Computed values

formula, space group, case, theory, result
InV4C2Sb(11-20), P-6m2, film 4.6 angstroms in thickness, HISS, E_vac − EF 4.25 eV
PdSn, P63/mmc, "(10-10) surface, 10.6 Å film", r2SCAN+rVV10, surface formation energy 1.22 J/m²